| Compound | System | Functional | Remark | Result |
|---|---|---|---|---|
| SiH4(ads) → SiH3(ads) + H(ads) on acetylacetonate-covered Mo(110) (2.3 ligands/nm²) | 1.75 nm² cell, acac: acetylacetonate | harmonic transition-state theory on r2SCAN+rVV10//rev-vdW-DF2 | the same calculation in rev-vdW-DF2 missed its lab check on clean surfaces' barriers; an adsorbed state may be short-lived; it may split as it lands; the layer has a lower arrangement that the search missed; no saddle, as the path falls straight to the products | log10 of the forward rate constant in s⁻¹ (200 °C) 12.1; log10 of the forward rate constant in s⁻¹ (300 °C) 12.2; log10 of the forward rate constant in s⁻¹ (400 °C) 12.3 |
| near-interface Ge vacancy in GeO2/Ge(001) | 4-fold Ge-coordinated site in Ge, 2.1 Å away from interface 1, EF = EV(Ge), μ from elemental Ge | HISS | one site in one model; the defect moves or rebonds away from this site; includes a wider rearrangement of the stack; not converged with the cell's size; not checked against measurements | formation energy (charge 0) 1.95 eV; formation energy (charge -1) 2.35 eV; formation energy (charge -2) 3.09 eV |
| hexagonal wurtzite-phase CdS, space group P6₃mc (No. 186), with Ga on 6.25% of the Cd sites (1.2×10^21 cm^-3) | periodic dopant array, charge state q = 0, cell fixed to the undoped r2SCAN+rVV10 lattice, no SOC | r²SCAN | not checked against measurements | number of free electrons per dopant 1 |
| elementary step CH2OH* + * → CHOH* + H* on Rh(100) | - | rev-vdW-DF2 | this method missed its lab check | activation barrier from the adsorbed reactant 0.25 eV |